DFT results

bare (-111) surface of monoclinic HfO2, C atom (bonded to H and 2 C; one of 2 alike) of intact adsorbed thiophene, coverage 0.76 × 10¹⁴ cm⁻² / r2SCAN ΔSCF on r2SCAN+rVV10 geometries (remark: its lab check passed, but had no case like this) / C 1s BE (vs. E_vac of the adsorbate-free surface, one-point calibration to experiment) 290.30 eV
low-cristobalite SiO2 (101) facet terminated by single silanols at 4.9/nm², C atom (in C12H14O3Y; bonded to 3 H and C; one of 2 alike) of the adsorbed product of the step O-Y(MeCp)2* + O3 → O-Y(MeCp)(MeCpO3)* (earlier: Y(MeCp)3 binds at O-H and loses MeCp as MeCpH), coverage 0.61 × 10¹⁴ cm⁻² / PBEsol ΔSCF on r2SCAN+rVV10 geometries (remark: its lab check passed, but had no case like this; the product may have lower forms) / C 1s BE (vs. E_vac of the adsorbate-free surface, one-point calibration to experiment) 290.06 eV
hydroxylated anatase TiO2(001), with 4.7 terminal OH per nm², C atom (bonded to H and 2 C; one of 3 alike) of intact adsorbed pyridine, coverage 0.78 per nm² / r2SCAN ΔSCF on r2SCAN+rVV10 geometries (remark: the real surface's full reconstruction is left out) / C 1s BE (vs. E_vac of the adsorbate-free surface, one-point calibration to experiment) 290.65 eV
a-Al2O3 (7.2 F/nm²), C atom (bonded to H, 2 C and Pt, and to Al of the surface) of intact adsorbed Pt(MeCp)Me3, coverage 0.90 × 10¹⁴ cm⁻² / HSE06 ΔSCF on r2SCAN+rVV10 geometries (remark: its lab check passed, but had no case like this; one small patch, and a learned potential made the glass; the surface is metastable, as it has a lower form) / C 1s BE (vs. E_vac of the adsorbate-free surface, one-point calibration to experiment) 290.87 eV
bare β-Si3N4(10-10), C atom (in C2H5; bonded to 2 H and C, and to Si of the surface) of reacted ZnEt2 (split into C2H5Zn (on N) and C2H5 (on Si)), coverage 0.76 per nm² / r2SCAN ΔSCF on r2SCAN+rVV10 geometries (remark: its lab check passed, but had no case like this; other products may be lower) / C 1s BE (vs. E_vac of the adsorbate-free surface, one-point calibration to experiment) 289.87 eV